DFT results

Task: estimate the r²SCAN ΔSCF on r²SCAN+rVV10 geometries result for a surface Ru atom (bonded to 2 H and 9 Ru, and to Zr of the adsorbate; level with the adsorbate-free surface's top heavy atom; one of 2 alike) beside intact adsorbed Zr(NMe2)4 on Ru(0001), with a full layer of H in fcc hollows (coverage 0.99 per nm²) (remark: its lab check passed, but had no case like this; partly dissociated, with a bond stretched by over 18%; a bond of the surface opens).
Answer: ruthenium 3d5/2 electron binding energy below the Fermi level after calibration against a single experimental peak 279.70 eV, Ru 3d5/2 BE shift from the substrate signal -0.29 eV, initial-state contribution to the Ru 3d5/2 core-level shift relative to the substrate peak -0.27 eV and ΔBE_final(Ru 3d5/2) vs. substrate peak -0.02 eV